{"compound": "gaseous NiPr2⁻", "system": "singlet, anion of: diisopropylaminyl radical", "method": "ωB97X-D3(BJ)", "minimum bond length d_min(C–H) [angstrom]": 1.102, "largest carbon–hydrogen bond length [angstrom]": 1.129, "r_min(C–C bond) [angstrom]": 1.535, "length of the longest carbon–carbon bond [angstrom]": 1.554, "d(C-N) [angstrom]": 1.428}